First-principles data

At the r2SCAN level, Ge4Si3C (Pm) shows an avg. NN distance (Si) of 2.147 angstrom.
According to optB88-vdW, Au2InSi3 (P-4m2) has a calculated band gap of 0.0 eV.
At the PBEsol level, rhombohedral CuKCl2 (R-3m) (ε_biax = +1% in the (0001) plane) shows a volume of 36 Å³ per atom.
At the r2SCAN level, monoclinic Ag2Au2Ca2SiGe3 (C2) shows an E_f of -0.4 eV atom⁻¹.